According to PBEsol+D3(BJ), orthorhombic HgMg2STe2 (space group Imm2, orthorhombic) has a calculated direct gap Eg,dir of 1.118 eV.

At the HSE06+D3(BJ) level, rhombohedral CdSbSe3 (space group R-3, rhombohedral) shows a calculated bandgap energy of 1.23 eV.

According to EAM (force field), rhombohedral Ni3CoTa2 (space group R-3m, rhombohedral) has a bulk modulus B0 of 178 GPa.

At the HSE06+BSE level, RbMgTlF4 (space group I4mm) (+2.4% biaxial strain in the (001) plane) shows a lowest direct exciton binding energy of 1.045 eV, an energy of the first bright exciton of 4.477 eV and a BSE refractive index at 589 nm of 1.791.

According to MACE-MPA-0 (machine-learned potential), cubic WV4Mn (space group F-43m, cubic) has a mean atomic volume of 14.1 A^3/atom.

At the PBEsol level, tetragonal GaMoTa2 (space group P4/mmm, tetragonal) shows a bulk modulus B0 of 210 GPa.

At the HSE12s level, orthorhombic AlSc6N7 (space group Immm, orthorhombic) ((001) in-plane biaxial strain of +0.8%) shows a mean atomic volume of 11.0 A^3/atom.

At the HSE06 level, orthorhombic NiZr3N (space group Cmcm, orthorhombic) shows a density of states within about 0.4 eV of the Fermi energy of 0.409 states/eV per atom.